DFT results

PBEsol on HSE06 geometries run on diamond cubic Si (Fd-3m), As on Si's site next to interstitial C, charge 0, spin 1/2, about Cs symmetry, nucleus: Si with 1 C at 1.86 Å and 3 Si at 2.32 to 2.43 Å, 1.86 Å from the atom with the most spin (remark: sensitive to the k-mesh) finished: Voronoi atomic spin population ρ = 0.022 electrons
DFT-HSE06 run on 4H-SiC (P63mc), vacancy of Si next to interstitial F, 4H polytype, charge 0, spin 3/2, on the hexagonal site of Si, about Cs symmetry, nucleus: Si with 4 C at 1.84 to 1.89 Å, 1.84 Å from the atom with the most spin, mean of 5 alike (remark: a state with opposed spins is lower; not HSE06's ground state) finished: Voronoi atomic spin population ρ = 0.009 electrons, s-orbital spin population in the atom's PAW sphere = -0.004 electrons, N_p↑ − N_p↓ in the atom's PAW sphere = -0.009 electrons, d-orbital spin population in the atom's PAW sphere = 0.012 electrons